{"compound": "3C-SiC", "system": "interstitial gold atom (Au_i), charge state +1", "method": "r2SCAN + T-matrix", "remark": "not checked against measurements; the defect's scattering is probably a little low; a weak resonance can come from the cell's size", "phonon frequency at the scattering resonance [THz]": 2.2}
{"compound": "single Sc atom on suspended single-layer GaS with one V_S in the top face", "method": "HSE06+rVV10 on r2SCAN+rVV10 geometries", "remark": "not checked against measurements; a trap on the path costs more to leave; from below, a trap on the path costs more to leave; leaving the opening costs more", "top-to-bottom penetration barrier (Eb) from the as-landed adsorbed state [eV]": 1.54, "penetration barrier from below, relative to the landing site [eV]": 0.84}
{"compound": "a-InGaZnO (In:Ga:Zn = 4:2:3)", "system": "O atom (bonded to 1 Ga and 2 Zn at 1.81 to 1.94 Å), quenched structure 5, no defects", "method": "r2SCAN with semicore states", "remark": "such values missed their lab check; a learned potential made the glass", "nuclear quadrupole coupling constant C_Q of ¹⁷O [MHz]": 4.57}
{"compound": "aqueous cleavage of the Si-O bond of Si(OSiH3)2(SiH3)-OSiH3 (a cluster model of silicon's native oxide) by water", "system": "associative mechanism, in pure water, 3 extra water molecules treated explicitly", "method": "LC-ωPBE-D3(BJ)/SMD//B3LYP-D4", "remark": "this method missed its lab check", "G(reactant complex) − G(separated reactants) at 25 °C [kJ/mol]": 27.9, "free energy of activation from the separated reactants to the first transition state at 25 °C (Si–O bond formation with 2 hydrogen transfers) [kJ/mol]": 94.5, "free energy of the adduct intermediate relative to the isolated reactants at 25 °C [kJ/mol]": 80.7, "free energy of the product complex with respect to the isolated reactants at 25 °C [kJ/mol]": 32.7}
{"compound": "amorphous InGaZnO4 with a low mass density of 5.53 g cm⁻³", "system": "O atom (bonded to 2 In and 2 Zn at 1.92 to 2.23 Å), quenched structure 3, no defects", "method": "LAK on r2SCAN geometries", "remark": "such values missed their lab check; a learned potential made the glass", "nuclear quadrupole coupling constant C_Q of ¹⁷O [MHz]": -1.27}
{"compound": "a free-standing (011) film of 12 cation layers cut from polar orthorhombic (Pca21) HfO2", "system": "polar axis c, with 1 × (OH⁻ added on the positive face and H⁺ added on the negative face) per 37 Å² cell", "method": "one-shot HSE06 on r2SCAN+rVV10 orbitals and geometries", "remark": "not checked against measurements; sensitive to the arrangement of H", "ionization energy shift with respect to the bare film (referenced to the bulk band edge, average of both faces) [eV]": 0.13}
{"compound": "amorphous SiO2 with 4.1 × 10¹⁴ Si-CH3 groups/cm²", "system": "etch step (*O)3Si(CH3) + H2O(g) → (*O)2Si(CH3)(OH) + *OH (H2O breaking the Si-O back bond), reaction site: Si, initial bonds to O: 1.62, 1.64 and 1.67 Å, to C: 1.85 Å, bond broken: 1.62 Å, cell area: 1.45 nm²", "method": "RPBE//r2SCAN+rVV10", "remark": "not checked against measurements; may include the release of crowding strain; one patch of a glass that a learned potential made; one site of one small amorphous model", "E_rxn (product minus isolated reactants) [eV]": 0.47}
{"compound": "the gas-phase dissociation Ru(dmbd)(CO) → Ru(CO) + dmbd", "system": "dmbd: 2,3-dimethylbutadiene", "method": "PBE0-D3(BJ)//ωB97X-D3(BJ)", "remark": "not checked against measurements", "BDE(0 K) [eV]": 2.67}
{"compound": "Sb_5 cluster adsorbed on a freestanding MoS2 monolayer with a top-side S vacancy concentration of 1/16", "system": "lowest-energy isomer identified, without surface reaction", "method": "r2SCAN+rVV10", "remark": "this method missed its lab check", "E_bind per atom, free-atom reference (positive = stable) [eV]": 2.63}
{"compound": "clean W(110) surface after addition of 4.7 Cl/nm²", "system": "recoil ejection of WCl from the surface, kick along the outward normal to the group WCl as a whole with ligands that it shared with its neighbours, which has 10 W-W, 1 W-Cl and 2 Cl-W bonds to the surface and whose W lies 1.83 Å below the highest atom, 0.85 nm² cell at 0 K", "method": "r2SCAN", "mean length of its W-W bonds to the surface (before the kick) [Å]": 2.93, "pre-recoil W–Cl bond distance between the kicked species and the surface [angstrom]": 2.62, "mean length of its Cl-W bonds to the surface (before the kick) [Å]": 2.53, "W-Cl bond length within the group (before the kick) [Å]": 2.61, "net Bader (AIM) charge on the group in the pre-recoil state [e]": -0.36, "net atomic charge from Bader analysis of the W atom about to be kicked [e]": 0.23}
{"compound": "the gas-phase silylation Nb(CH3)3Cl2 + SiH4 → Nb(SiH3)(CH3)2Cl2 + CH4", "method": "ωB97M-V//ωB97X-D3(BJ)", "transmission coefficient κ (Eckart tunneling, highest TS, 100 °C)": 1.7, "transmission coefficient κ (Eckart tunneling, highest TS, 200 °C)": 1.4, "transmission coefficient κ (Eckart tunneling, highest TS, 300 °C)": 1.2, "transmission coefficient κ (Eckart tunneling, highest TS, 400 °C)": 1.2}
{"compound": "ZB InP", "system": "interstitial oxygen atom (O_i), uncharged defects, concentration 1×10^20 cm^-3", "method": "HSE06 (partly with r2SCAN force constants) + T-matrix and Boltzmann transport", "remark": "the same calculation in r2SCAN missed its lab check; rough, as an atom is too loosely held to be harmonic", "200 K lattice thermal conductivity [W/(m·K)]": 35.4, "400 K lattice thermal conductivity [W/(m·K)]": 21.2, "600 K lattice thermal conductivity [W/(m·K)]": 15.1}
{"compound": "neutral H-loss channel leading to the loose ion–neutral complex [AlH2·THF]⁻ in gas-phase DEA to AlH3·THF", "system": "thf: tetrahydrofuran", "method": "B2GP-PLYP-D3(BJ)//ωB97X-D3(BJ)", "remark": "not checked against measurements", "0 K thermochemical limit for the reaction [eV]": 3.39}
{"compound": "NiAl", "space_group": "Pm-3m", "system": "free-standing 0.86 nm diameter [110] nanowire, 20 atoms per repeat, as Al10Ni10, 300 K, current along the wire", "method": "r2SCAN", "remark": "not checked against measurements", "ballistic conductance at E − EF = -0.2 eV [G₀]": 3.53, "ballistic conductance at E − EF = -0.1 eV [G₀]": 4.99, "ballistic conductance at E − EF = +0.1 eV [G₀]": 5.42, "ballistic conductance at E − EF = +0.2 eV [G₀]": 7.43}
{"compound": "the gas-phase dissociative ionization e⁻ + SnMe2(tBu) → SnMe2⁺ + tBu + 2 e⁻", "method": "PBE0-D3(BJ)//ωB97X-D3(BJ)", "remark": "not checked against measurements", "0 K thermochemical limit for the reaction [eV]": 8.80}
{"compound": "HN(CH3)2* dissociation to N(CH3)2* + H* on the Al3Sc(111) surface exposing both Al and Sc", "method": "rev-vdW-DF2", "remark": "not checked against measurements", "surface reaction energy ΔE, each adsorbate in its own cell [eV]": -0.07}
{"compound": "Ru(0001)-(2×2) with 0.25 ML of O in hcp sites", "system": "I atom (bonded to Hf, and to 3 Ru of the surface; one of 2 alike) of intact adsorbed HfI4, adsorbate coverage of 0.99 per nm²", "method": "RPBE ΔSCF on r2SCAN+rVV10 geometries", "remark": "not checked against measurements; partly dissociated, with a bond stretched by over 18%; a bond of the surface opens", "I 3d5/2 binding energy shift relative to I bonded to Hf in gas-phase HfI4 (work function of the adsorbate-free surface added) [eV]": -1.13}
{"compound": "the gas-phase dissociative ionization e⁻ + MoOFCl → MoOF + Cl⁺ + 2 e⁻", "method": "PBE0-D3(BJ)//ωB97X-D3(BJ)", "remark": "not checked against measurements", "0 K thermochemical limit for the reaction [eV]": 17.30}
{"compound": "a-InGaZnO (In:Ga:Zn = 5:1:6)", "system": "O atom (bonded to 1 In, 1 Ga and 2 Zn; 2.89 Å from the defect) at interstitial H (charge +1; as a hydroxyl; nearest metals Zn at 2.4 Å, Zn at 2.6 Å, In at 2.7 Å, In at 2.9 Å and Zn at 3.0 Å)", "method": "r2SCAN", "remark": "such values missed their lab check; a learned potential made the glass", "nuclear quadrupole coupling constant C_Q of ¹⁷O [MHz]": -2.25, "electric-field-gradient (EFG) asymmetry η": 0.82}
{"compound": "hydroxylated m-ZrO2(-111) with 4.5 × 10¹⁴ bridging OH/cm²", "system": "bis(ethylcyclopentadienyl)ruthenium adsorbed, cell footprint 1.33 nm²", "method": "transition-state theory on HSE06-D3(BJ)//r2SCAN+rVV10", "remark": "not checked against measurements", "Arrhenius activation energy of molecular desorption at 250 °C [eV]": 1.20, "log10[k_des,mol (s⁻¹)] at 150 °C": 3.5, "log10[k_des,mol (s⁻¹)] at 250 °C": 6.2, "log10[k_des,mol (s⁻¹)] at 350 °C": 8.1, "log10[k_des,mol (s⁻¹)] at 450 °C": 9.4}
{"compound": "sapphire (Al2O3)", "system": "substitutional indium on the aluminum site (In_Al), charge +1, spin 1/2, about C1 symmetry, nucleus: In with 6 O at 1.99 to 2.37 Å, part of the defect, 2.37 Å from the atom with the most spin", "method": "PBEsol on HSE06 geometries", "¹¹⁵In nuclear quadrupole coupling constant [MHz]": 199, "integrated spin magnetization in the atom's Voronoi volume [electrons]": 0.009}
{"compound": "wurtzite-type Al0.67Sc0.33N with magnesium substituted on 4.17% and titanium on 4.17% of the cation sites", "system": "unstressed single-domain crystal, disorder represented by a single Al28Sc16Ti2Mg2N48 quasirandom cell", "method": "LDA", "remark": "not checked against measurements", "e33 piezoelectric coefficient [C/m²]": 3.17, "e31 piezoelectric coefficient [C/m²]": -0.81, "e15 piezoelectric coefficient [C/m²]": -0.23, "effective piezoelectric stress coefficient e31,f of a clamped film [C/m²]": -3.64}
{"compound": "amorphous In-Ga-Zn oxide (In:Ga:Zn = 3:2:1)", "system": "In atom (neighbours O at 2.13, 2.17, 2.23, 2.25, 2.27 and 2.29 Å; nearest metal Ga at 3.16 Å; 5.07 Å from the defect) at an O vacancy (charge +1; the missing O was bonded to 1 In, 2 Ga and 1 Zn; nearest metals In at 2.0 Å, Ga at 2.0 Å, Zn at 2.5 Å, Ga at 2.5 Å and Ga at 3.5 Å)", "method": "LAK on r2SCAN geometries", "remark": "a learned potential made the glass; this form is never the stable one in HSE06", "s-projected atomic spin population (PAW sphere) [electrons]": 0.001, "p component of the local spin magnetization in the PAW sphere [electrons]": 0.000, "nd↑ − nd↓ in the atom's PAW sphere [electrons]": 0.000}
{"compound": "monoclinic β-Ga2O3 (C2/m) with 1.67% of the O atoms replaced by Cl (9.5×10²⁰ cm⁻³)", "system": "periodic array of neutral dopants, site beside 3 Ga (1 of them tetrahedral), at the undoped r2SCAN lattice, no spin-orbit coupling", "method": "LAK on r2SCAN geometries", "remark": "not checked against measurements", "number of delocalised electrons contributed per dopant": 1}